Simulation summary

When monoclinic C<sub>4</sub>H<sub>11</sub>BBrF<sub>4</sub>N in P2<sub>1</sub>/m is calculated with r2SCAN + SOC, the r2SCAN+SOC band gap is 5.59 eV.

We ran r2SCAN + SOC on orthorhombic RbNaMgP<sub>2</sub>O<sub>7</sub> in Pna2<sub>1</sub> and found that its r2SCAN+SOC band gap is 5.07 eV.